DFT results

Crystal; Symmetry; Case; Functional; Longest Mo–neighbour distance in the first coordination sphere [angstrom]; ΔV/V [%]
MoP2; Cmc2_1, No. 36; pressure: 9 GPa; r2SCAN; 2.465; -4.448